Simulation summary

Crystal; Symmetry; Case; Functional; Remark; Result
Zr3HfO8; P1; biaxial ε_∥ = -4.5%, (001) plane; GGA-PBE; -; "strain energy 59.94 meV/atom; mean in-plane normal stress in the tension-positive convention -18.13 GPa"
Al4As3Sb; R3m; biaxial ε_∥ = +2.4%, (10-10) plane; PET-OMAD-S+D3(BJ) (machine-learned potential); -; "strain energy 10.19 meV/atom; mean in-plane normal stress in the tension-positive convention 2.842 GPa"
ZnAuLa2; P4/mmm; biaxial ε_∥ = +2.4%, (001) plane; GGA-PBE; doubtful; strain energy 7.254 meV/atom
bcc Fe; Im-3m; +1.5% uniaxial strain along [110]; DFT-LDA; doubtful; strain energy 2.003 meV/atom
InScY2N4; C2/m; uniaxial strain ε = +2.4% along [001]; DFT-LDA; -; "strain energy 6.195 meV/atom; σ (uniaxial, tension positive) 6.372 GPa"
Pt2Ni2GeSi3; Pm; uniaxially strained by +1.6% along [010], zero transverse strain; RPBE; -; "strain energy 2.297 meV/atom; σ (uniaxial, tension positive) 3.069 GPa"
CuAlAs2P2; C2; -1.5% biaxial strain in the (001) plane, other dimensions held; PET-MAD-S 1.6 (machine-learned potential); -; "strain energy 4.387 meV/atom; mean in-plane normal stress in the tension-positive convention -2.538 GPa"
LiAgClBr; P3m1; biaxial ε_∥ = +3%, (10-10) plane; PBE+D3(BJ); -; "strain energy 3.540 meV/atom; mean in-plane normal stress in the tension-positive convention 0.795 GPa"
Zr3Se2S4; P-1; ε_biax = +1% in the (001) plane, all other strains zero; CHGNet 0.3.0+D3(BJ) (machine-learned potential); -; "strain energy 1.381 meV/atom; mean in-plane normal stress in the tension-positive convention 0.986 GPa"
Na2HPO4; P21; +1% uniaxial strain along [010]; GGA-PBEsol; -; "strain energy 0.175 meV/atom; σ (uniaxial, tension positive) 0.596 GPa"
HfNiSi; F-43m; -1.5% biaxial strain in the (001) plane; PW91; -; "strain energy 6.961 meV/atom; mean in-plane normal stress in the tension-positive convention -4.715 GPa"
TiHfSr2O6; Pmm2; biaxial ε_∥ = -1.5%, (100) plane; PET-OMat-S (machine-learned potential); -; "strain energy 5.760 meV/atom; mean in-plane normal stress in the tension-positive convention -4.827 GPa"
MoNbS3; P21/m; shear strain of +2.25% between the [001] and [010] directions; PET-OMAD-S (machine-learned potential); -; "strain energy 1.271 meV/atom; tangential stress 1.155 GPa"
BaSrTa2O6; Amm2; +2.4% uniaxial strain along [100]; GGA-PBEsol; doubtful: it includes the strain energy of another functional's geometry; strain energy 9.430 meV/atom
W3MoO12; P4; -1.5% biaxial strain in the (001) plane, other dimensions held; GGA-PBEsol; -; "strain energy 3.806 meV/atom; mean in-plane normal stress in the tension-positive convention -2.684 GPa"
AlGa3InY3N8; Pm; uniaxially strained by +3% along [001], zero transverse strain; PET-OMAD-S+D3(BJ) (machine-learned potential); -; "strain energy 8.258 meV/atom; σ (uniaxial, tension positive) 6.271 GPa"